Simulation summary

With DFT-r2SCAN, we obtain for CoPt2Zn (111) (P4/mmm) (remark: on (111), next to Co, Pt and Zn) an energy of dissociatively adsorbed O2 with adjacent fragments, using the r²SCAN functional of -3.69 eV.